Computed values

| crystal | space group | case | theory | component of the lattice thermal conductivity tensor along c at 300 K (DFT-HSE06, BTE) [W/(m K)] | lab value |
|---|---|---|---|---|---|
| Ga4 Ge1 Sb2 Te1 | I-4 | temperature: 300 | DFT-HSE06 | 11.26 | - |
| Al1 C1 O1 Sc1 | R-3m | temperature: 300, grain: 1 | DFT-HSE06 | 17.55 | - |
| chalcopyrite MgSnAs$_{2}$ | - | temperature: 300 | DFT-HSE06 | 14.54 | - |
| Bi2 Ca1 Te4 | R-3m | temperature: 300 | HSE06+D3 | 1.73 | - |
| Ag1 In1 Te2 | I-42d | temperature: 300 | DFT-HSE06 | 2.43 | thermal conductivity = 0.015 W/(cm K) (chalcopyrite) |
| defect chalcopyrite ZnGa$_{2}$Te$_{4}$ | - | temperature: 300 | DFT-HSE06 | 5.99 | - |
| B1 O3 Sb1 Sr3 | P6$_{3}$/mmc | temperature: 300 | DFT-HSE06 | 2.54 | - |
| Y3InO6 | Ia-3 | temperature: 300 | DFT-HSE06 | 8.72 | - |